{"compound": "gas-phase reaction MoCp(allyl)(CO)2 + NH3 → Mo(allyl)(NH2)(CO)2 + CpH", "method": "PBE0-D3(BJ)", "magnitude of the imaginary frequency at the transition state [cm^-1]": 968, "N-H distance of the breaking bond at the TS [Å]": 1.514, "Mo-C distance of the breaking bond at the TS [Å]": 3.622, "d(C-H) of the forming bond in the transition state [Å]": 1.274, "d(Mo-N) of the forming bond in the transition state [Å]": 2.083}
{"compound": "monoclinic HfO2(-111) hydroxylated to 2.3 bridged and 2.3 terminal OH groups/nm²", "system": "surface O atom (bonded to 3 Hf, and to W of the adsorbate; 1.1 Å below the adsorbate-free surface's top heavy atom) beside intact adsorbed WF6, coverage 0.76 per nm²", "method": "HSE06 ΔSCF on r2SCAN+rVV10 geometries", "remark": "its lab check passed, but had no case like this", "O 1s BE (vs. E_vac of the adsorbate-free surface, one-point calibration to experiment) [eV]": 536.12, "XPS chemical shift of O 1s from the substrate component [eV]": 0.93}
{"compound": "bond scission of adsorbed BHI2 that gives BHI* and I* on molybdenum (321)", "method": "r2SCAN+rVV10//rev-vdW-DF2", "remark": "not checked against measurements", "ΔrE for separately adsorbed species [eV]": -3.48}
{"compound": "2×1 reconstruction of the clean Si(001) surface", "system": "reaction SiH4(g) → SiH3* + H* (dissociative adsorption) at neighbouring atoms of two dimers in one row (bare Si and bare Si), 2.36 nm² cell", "method": "transition-state theory on HSE06-D3(BJ)//r2SCAN+rVV10", "remark": "r2SCAN+rVV10 missed its lab check on barriers; a state with two lone dangling bonds may have a lower, spin-polarized form", "log10 of the rate constant in s⁻¹ from the adsorbed state at 800 °C": 10.2, "log10 of the rate constant in s⁻¹ from the adsorbed state at 1000 °C": 10.6}